Calculated properties

When the inclusion of four hexagonally stacked layers on (111) in ruthenium metal (Fm$\bar{3}$m, cubic) (both faces together) is calculated with LDA on r2SCAN geometries (remark: not checked against measurements), the planar fault energy is -1160 mJ/m².
When the intrinsic stacking fault on (111) in zinc telluride (F$\bar{4}$3m, cubic) (under 3% compressive strain along the plane's normal, counting the work against that constant stress) is calculated with HSE06 on r2SCAN geometries (remark: not checked against measurements), the planar fault energy is 26.8 mJ/m².
When the inclusion of four hexagonally stacked layers on (111) in C (Fd-3m) (both faces together) is calculated with r2SCAN (remark: not checked against measurements), the planar fault energy is 637 mJ/m² and the unrelaxed fault energy is 746 mJ/m².
When the inversion domain boundary of the type IDB* on (10-10) in CdS (P63mc) (under 2% tensile biaxial strain in the plane) is calculated with LDA on r2SCAN geometries (remark: not checked against measurements), the planar fault energy is 99.0 mJ/m².